According to MACE-MPA-0 (machine-learned potential), Cs₂MnCl₅Br in I4mm has a shear modulus (Hill average) of 4.98 GPa, a Young's modulus (Hill average) of 11.78 GPa, an elastic constant C11 of 13.17 GPa, an elastic constant C12 of 2.56 GPa, an elastic constant C13 of 2.37 GPa and an elastic constant C33 of 14.83 GPa. At the HSE06+D3(BJ) level, Sc₃HF₂Br₃I₃ in Cm shows a volume of 21.6 Å³ per atom. According to LDA (VWN), LuScTi₄Co₆ in I4/mmm has a density of states within about 0.4 eV of the Fermi level of 1.095 states/eV per atom and a largest spin moment on one atom of 0.000 μB. Experimentally, unstrained GaN (wurtzite, P63mc) has a band gap of 3.45 eV (298 K). According to sX-LDA, NaCl-type GaN (uniaxial strain ε = +2% along [001]) has a theoretical smallest direct gap of 3.360 eV.